Simulation summary

diamond cubic elemental silicon, ruthenium interstitial (Ru<sub>i</sub>), charge +1, spin 1/2, about D2d symmetry, nucleus: Ru with 10 Si at 2.44 to 2.77 Å, part of the defect and with the most spin / HSE06 hybrid DFT (remark: transition-metal guests' couplings missed their lab check; the orbital term is left out, and may be large) / principal ¹⁰¹Ru hyperfine value (smallest in size): 15.6 MHz / principal ¹⁰¹Ru hyperfine value (middle in size): 74.3 MHz / principal ¹⁰¹Ru hyperfine value (largest in size): 74.3 MHz / core-polarization part of the isotropic ¹⁰¹Ru hyperfine coupling: 15.1 MHz
monoclinic hafnium dioxide [No. 14], ruthenium substituting for hafnium (RuHf), charge -1, spin 1/2, about C1 symmetry, nucleus: Ru with 6 O at 1.99 to 2.23 Å, part of the defect and with the most spin / HSE06 hybrid DFT (remark: transition-metal guests' couplings missed their lab check; the orbital term is left out, and may be large) / principal ¹⁰¹Ru hyperfine value (smallest in size): 15.6 MHz / principal ¹⁰¹Ru hyperfine value (middle in size): 77.7 MHz / principal ¹⁰¹Ru hyperfine value (largest in size): 131 MHz / core-polarization part of the isotropic ¹⁰¹Ru hyperfine coupling: 22.4 MHz